First-principles data

r2SCAN gives V2Pd13 in P-1 a mean Bader basin volume (V) of 10.0 Å³ and a mean Bader basin volume (Pd) of 15.4 Å³.
r2SCAN predicts that Rb2BeSiO4 in Fddd has a mean Bader basin volume (Rb) of 25.7 Å³, a mean Bader basin volume (Be) of 1.4 Å³, a mean Bader basin volume (Si) of 2.9 Å³ and a mean Bader basin volume (O) of 18.2 Å³.
r2SCAN gives Cu5AuZn7 in Imm2 a mean Bader basin volume (Cu) of 12.5 Å³, a mean Bader basin volume (Au) of 21.3 Å³ and a mean Bader basin volume (Zn) of 13.2 Å³.
r2SCAN gives Gd2Co3Zn14 in R-3m a mean Bader basin volume (Gd) of 18.1 Å³, a mean Bader basin volume (Co) of 13.5 Å³ and a mean Bader basin volume (Zn) of 14.8 Å³.
r2SCAN predicts that Y2Rh2Ag in P4/mbm has a mean Bader basin volume (Y) of 15.0 Å³, a mean Bader basin volume (Rh) of 23.9 Å³ and a mean Bader basin volume (Ag) of 23.9 Å³.
r2SCAN predicts that MgPdSi in P21/c has a mean Bader basin volume (Mg) of 6.2 Å³, a mean Bader basin volume (Pd) of 24.5 Å³ and a mean Bader basin volume (Si) of 18.5 Å³.
r2SCAN predicts that Ag5Au4Zn4 in I4/m has a mean Bader basin volume (Ag) of 16.6 Å³, a mean Bader basin volume (Au) of 19.8 Å³ and a mean Bader basin volume (Zn) of 12.4 Å³.
r2SCAN gives Y2CuGa in P4/mmm a mean Bader basin volume (Y) of 16.9 Å³, a mean Bader basin volume (Cu) of 25.2 Å³ and a mean Bader basin volume (Ga) of 28.8 Å³.
r2SCAN gives Mg7In12Sn in R-3 a mean Bader basin volume (Mg) of 8.3 Å³, a mean Bader basin volume (In) of 32.5 Å³ and a mean Bader basin volume (Sn) of 39.5 Å³.
r2SCAN gives AlMo4S8 in F-43m a mean Bader basin volume (Al) of 5.4 Å³, a mean Bader basin volume (Mo) of 12.8 Å³ and a mean Bader basin volume (S) of 22.2 Å³.
r2SCAN+rVV10 predicts that Y2Ag2Te3S in Cm has a mean Bader basin volume (Ag) of 22.3 Å³, a mean Bader basin volume (Y) of 15.7 Å³, a mean Bader basin volume (Te) of 37.6 Å³ and a mean Bader basin volume (S) of 28.8 Å³.
r2SCAN gives WRh3Pt in P-1 a mean Bader basin volume (W) of 13.1 Å³, a mean Bader basin volume (Rh) of 14.2 Å³ and a mean Bader basin volume (Pt) of 16.2 Å³.
r2SCAN+rVV10 predicts that C12H12F12 in P-1 has a mean Bader basin volume (C) of 6.0 Å³, a mean Bader basin volume (H) of 6.1 Å³ and a mean Bader basin volume (F) of 14.6 Å³.
r2SCAN+rVV10 predicts that Ba6Se3SCl2 in C2/m has a mean Bader basin volume (Ba) of 29.2 Å³, a mean Bader basin volume (Se) of 41.4 Å³, a mean Bader basin volume (S) of 37.7 Å³ and a mean Bader basin volume (Cl) of 33.5 Å³.
r2SCAN+rVV10 predicts that Rb3SmP2S8 in P21 has a mean Bader basin volume (Rb) of 27.7 Å³, a mean Bader basin volume (Sm) of 17.6 Å³, a mean Bader basin volume (P) of 9.8 Å³ and a mean Bader basin volume (S) of 31.2 Å³.
r2SCAN+rVV10 predicts that Ba7AuBi2O2 in I4/mmm has a mean Bader basin volume (Ba) of 29.3 Å³, a mean Bader basin volume (Au) of 50.1 Å³, a mean Bader basin volume (Bi) of 61.2 Å³ and a mean Bader basin volume (O) of 16.3 Å³.